Task: estimate the WC result for Sn<sub>3</sub>In<sub>2</sub>Ag<sub>2</sub>Au<sub>3</sub> (Pm, No. 6) (3 GPa).
Answer: density of states within about 0.2 eV of the Fermi level 0.371 states/eV per atom

Task: estimate the SCAN result for TiHfN<sub>2</sub> (P4/mmm, No. 123).
Answer: density of states within about 0.2 eV of the Fermi level 0.390 states/eV per atom and mean Fermi velocity 7.742 10⁵ m/s

Q: What does r²SCAN+rVV10 give for Co<sub>4</sub>GeSi (P-6m2, No. 187)?
A: The density of states within about 0.2 eV of the Fermi level is 0.795 states/eV per atom.

Q: What does r²SCAN+D3(BJ) give for ZnSiN<sub>2</sub> (P-6m2, No. 187)?
A: The density of states within about 0.2 eV of the Fermi level is 0.253 states/eV per atom and the mean Fermi velocity is 5.238 10⁵ m/s.

Task: estimate the WC result for rock-salt ScS.
Answer: density of states within about 0.2 eV of the Fermi level 0.504 states/eV per atom, mean Fermi velocity 7.575 10⁵ m/s, shear modulus (Hill average) 61.13 GPa, Young's modulus (Hill average) 155.8 GPa, elastic constant C11 279.1 GPa and elastic constant C12 33.08 GPa

Q: What does PW91 give for GaCoW<sub>2</sub> (Fm-3m, No. 225)?
A: The density of states within about 0.2 eV of the Fermi level is 0.921 states/eV per atom, the mean Fermi velocity is 3.435 10⁵ m/s, the spin polarisation near the Fermi level is -46.62 % and the largest spin moment on one atom is 1.132 μB.

Task: estimate the r2SCAN result for Ag2Cu3InSn2 (Pm) (+3% shear strain between [001] and [010]).
Answer: density of states within about 0.2 eV of the Fermi level 0.318 states/eV per atom, energy relative to the unstrained cell 1.367 meV/atom and shear stress 0.829 GPa

Task: estimate the r2SCAN result for CrMoNb<sub>3</sub>N<sub>5</sub> (P3m1, No. 156) (9 GPa).
Answer: density of states within about 0.2 eV of the Fermi level 0.415 states/eV per atom

Q: What does PBEsol give for hexagonal InNi<sub>2</sub> (P6<sub>3</sub>/mmc, No. 194) (3 GPa) (remark: doubtful: the average over energy may be far from the value at the Fermi level itself, and can even change the other way)?
A: The density of states within about 0.2 eV of the Fermi level is 0.666 states/eV per atom.

Q: What does r2SCAN give for NbVS<sub>4</sub> (P-6m2, No. 187) ((0001) biaxial strain, ε = -1.2%)?
A: The density of states within about 0.2 eV of the Fermi level is 0.424 states/eV per atom, the spin polarisation near the Fermi level is 7.43 % and the largest spin moment on one atom is 1.081 μB.

Q: What does r2SCAN give for Hf3Ir (P63/mmc) (at 5 GPa)?
A: The density of states within about 0.2 eV of the Fermi level is 0.975 states/eV per atom.

Q: What does WC give for Pd<sub>3</sub>Ag<sub>2</sub>Au (Amm2, No. 38)?
A: The density of states within about 0.2 eV of the Fermi level is 0.491 states/eV per atom.